LDA predicts that polar orthorhombic (Pca21) HfO2 with In on 18.8% of the cation sites and compensating vacancies on 4.69% of the O sites (stress-free, one quasi-random Hf26In6O61 cell, single domain, axis 1 the long one and 3 along the polarization as counted from fluorite) (remark: not checked against measurements; the polar phase is strongly distorted; functionals disagree widely) has a stress-form piezoelectric constant (e33) of 0.58 C/m2. r2SCAN gives calcium-doped Hf<sub>0.5</sub>Zr<sub>0.5</sub>O<sub>2</sub> in the polar Pca2_1 phase, Ca on 3.12% of cation sites with compensating V_O on 1.56% of O sites ((111)-oriented film, ε = +1% (biaxial), one Zr<sub>16</sub>Hf<sub>15</sub>CaO<sub>63</sub> special quasirandom structure, monodomain, x1 along the long cell axis, x3 along P referenced to fluorite) (remark: not checked against measurements) a stress-form piezoelectric constant (e33) of -1.14 C/m2, a stress-form piezoelectric constant (e31) of -1.89 C/m2, a stress-form piezoelectric constant (e32) of -1.63 C/m2, a stress-form piezoelectric constant (e15) of -0.32 C/m2 and a stress-form piezoelectric constant (e24) of 0.64 C/m2. PBEsol gives wurtzite AlN with 4.17% B on the cation sublattice ((0001) layer biaxially strained by -1%, one quasi-random Al<sub>46</sub>B<sub>2</sub>N<sub>48</sub> structure, one polar domain) (remark: not checked against measurements) a stress-form piezoelectric constant (e33) of 1.36 C/m2, a stress-form piezoelectric constant (e31) of -0.68 C/m2, a stress-form piezoelectric constant (e15) of -0.39 C/m2 and an e31,f of -1.06 C/m2. HSE06 predicts that wurtzite AlN with 20.8% Sc on the cation sublattice (zero stress, single Al<sub>38</sub>Sc<sub>10</sub>N<sub>48</sub> SQS, monodomain state) has a stress-form piezoelectric constant (e33) of 2.08 C/m2, a stress-form piezoelectric constant (e31) of -0.69 C/m2, a stress-form piezoelectric constant (e15) of -0.28 C/m2 and an e31,f of -1.67 C/m2. LDA gives Al<sub>0.75</sub>Sc<sub>0.25</sub>N (wurtzite), Zr content 6.25% of cation sites, compensating cation vacancies 2.08% of cation sites ((0001) layer biaxially strained by +1%, one quasi-random Al<sub>32</sub>Sc<sub>12</sub>Zr<sub>3</sub>N<sub>48</sub> structure, one polar domain) (remark: not checked against measurements) a stress-form piezoelectric constant (e33) of 3.39 C/m2, a stress-form piezoelectric constant (e31) of -0.75 C/m2, a stress-form piezoelectric constant (e15) of -0.17 C/m2 and an e31,f of -3.35 C/m2. r2SCAN predicts that wurtzite GaN with 33.3% Y on the cation sublattice (zero stress, single Ga<sub>32</sub>Y<sub>16</sub>N<sub>48</sub> SQS, monodomain state) (remark: not checked against measurements) has a stress-form piezoelectric constant (e33) of 1.81 C/m2, a stress-form piezoelectric constant (e31) of -0.67 C/m2, a stress-form piezoelectric constant (e15) of -0.35 C/m2 and an e31,f of -1.64 C/m2. HSE06 predicts that wurtzite GaN with Sc on 45.8% of the cation sites (stress-free, one quasi-random Ga26Sc22N48 cell, single domain) (remark: not checked against measurements) has a stress-form piezoelectric constant (e33) of 2.07 C/m2, a stress-form piezoelectric constant (e31) of -0.55 C/m2, a stress-form piezoelectric constant (e15) of -0.20 C/m2 and an e31,f of -1.92 C/m2. LDA gives ZrO<sub>2</sub> (polar orthorhombic, Pca2_1) co-doped with Y on 12.5% and Ge on 6.25% of cation sites, with charge-compensating vacancies on 3.12% of the O sublattice (no applied stress, random alloy modelled by one Zr<sub>26</sub>Y<sub>4</sub>Ge<sub>2</sub>O<sub>62</sub> SQS, single-domain, axis convention: 1 the longest axis, 3 parallel to P on the fluorite-referenced branch) (remark: not checked against measurements; the polar phase is strongly distorted; functionals disagree widely) a stress-form piezoelectric constant (e33) of -1.22 C/m2. r2SCAN gives phosphorus-substituted AlN in the wurtzite structure at an anion-site concentration of 8.33% (no applied stress or strain, Al<sub>48</sub>P<sub>4</sub>N<sub>44</sub> cell, mono-domain) (remark: not checked against measurements) a stress-form piezoelectric constant (e33) of 1.50 C/m2, a stress-form piezoelectric constant (e31) of -0.49 C/m2, a stress-form piezoelectric constant (e15) of -0.26 C/m2 and an e31,f of -0.88 C/m2. r2SCAN predicts that Ca/Ti co-substituted wurtzite AlN with cation-site fractions of 8.33% Ca and 8.33% Ti ((0001) layer biaxially strained by +2%, one quasi-random Al<sub>40</sub>Ca<sub>4</sub>Ti<sub>4</sub>N<sub>48</sub> structure, one polar domain) (remark: not checked against measurements) has a stress-form piezoelectric constant (e33) of 2.11 C/m2, a stress-form piezoelectric constant (e31) of -0.42 C/m2, a stress-form piezoelectric constant (e15) of -0.17 C/m2 and an e31,f of -1.36 C/m2. PBEsol predicts that polar orthorhombic (Pca21) ZrO2 with La on 6.25% of the cation sites and compensating vacancies on 1.56% of the O sites ((111) film at +1% biaxial strain, one quasi-random Zr30La2O63 cell, single domain, axis 1 the long one and 3 along the polarization as counted from fluorite) (remark: not checked against measurements) has a stress-form piezoelectric constant (e33) of -1.46 C/m2, a stress-form piezoelectric constant (e31) of -1.86 C/m2, a stress-form piezoelectric constant (e32) of -1.89 C/m2, a stress-form piezoelectric constant (e15) of -0.32 C/m2 and a stress-form piezoelectric constant (e24) of 0.74 C/m2. r2SCAN predicts that wurtzite AlN with Ca on 8.33% of the cation sites and Hf on 8.33% of the cation sites ((0001) film at -2% biaxial strain, one quasi-random Al40Ca4Hf4N48 cell, single domain) (remark: not checked against measurements) has a stress-form piezoelectric constant (e33) of 1.22 C/m2, a stress-form piezoelectric constant (e31) of -0.70 C/m2, a stress-form piezoelectric constant (e15) of -0.49 C/m2 and an e31,f of -1.14 C/m2. r2SCAN+rVV10 gives polar orthorhombic (Pca21) Hf0.5Zr0.5O2 with La on 6.25% of the cation sites and compensating vacancies on 1.56% of the O sites ((001) film at -3% biaxial strain, one quasi-random Hf15Zr15La2O63 cell, single domain, axis 1 the long one and 3 along the polarization as counted from fluorite) (remark: not checked against measurements; functionals disagree widely) a stress-form piezoelectric constant (e33) of -0.48 C/m2. HSE06 predicts that Mg/Sn co-substituted wurtzite AlN with cation-site fractions of 8.33% Mg and 8.33% Sn (zero stress, single Al<sub>40</sub>Mg<sub>4</sub>Sn<sub>4</sub>N<sub>48</sub> SQS, monodomain state) (remark: not checked against measurements) has a stress-form piezoelectric constant (e33) of 1.64 C/m2, a stress-form piezoelectric constant (e31) of -0.64 C/m2, a stress-form piezoelectric constant (e15) of -0.36 C/m2 and an e31,f of -1.16 C/m2. r2SCAN+rVV10 gives scandium-doped Hf<sub>0.5</sub>Zr<sub>0.5</sub>O<sub>2</sub> in the polar Pca2_1 phase, Sc on 6.25% of cation sites with compensating V_O on 1.56% of O sites ((111)-oriented film, ε = +3% (biaxial), one Hf<sub>15</sub>Zr<sub>15</sub>Sc<sub>2</sub>O<sub>63</sub> special quasirandom structure, monodomain, x1 along the long cell axis, x3 along P referenced to fluorite) (remark: not checked against measurements) a stress-form piezoelectric constant (e33) of -1.74 C/m2, a stress-form piezoelectric constant (e31) of -3.40 C/m2, a stress-form piezoelectric constant (e32) of -2.43 C/m2, a stress-form piezoelectric constant (e15) of -0.43 C/m2 and a stress-form piezoelectric constant (e24) of 0.82 C/m2. LDA gives wurtzite GaN with 25% B on the cation sublattice (zero stress, single Ga<sub>36</sub>B<sub>12</sub>N<sub>48</sub> SQS, monodomain state) (remark: not checked against measurements) a stress-form piezoelectric constant (e33) of 0.07 C/m2, a stress-form piezoelectric constant (e31) of -0.46 C/m2, a stress-form piezoelectric constant (e15) of -0.24 C/m2 and an e31,f of -0.48 C/m2.